Simulation summary

| Formula | System | Method | Remark | Base-10 logarithm of the forward reaction rate constant in s⁻¹ at 200 °C | Base-10 logarithm of the forward reaction rate constant in s⁻¹ at 300 °C | Base-10 logarithm of the forward reaction rate constant in s⁻¹ at 400 °C |
|---|---|---|---|---|---|---|
| the reaction SiH3OC(CF3)(CHC(CF3)(O))* → hfac* + SiH3* on Ir(111) | hfac: hexafluoroacetylacetonate | harmonic transition-state theory on RPBE//rev-vdW-DF2 | the path may rise further; it probably has a faster way to split; only an estimate, as no saddle converged; further bonds break past the saddle; the reactant is unbound in this method, so this means little | 7.7 | 8.5 | 9.0 |